{"compound": "Ge2BiSbSe5", "space_group": "Cm", "method": "DFT-LDA", "remark": "doubtful: it includes the strain energy of another functional's geometry", "energy of mixing from Ge2Sb2Se5 and Ge2Bi2Se5 in the Cm structure [meV/atom]": 2.384}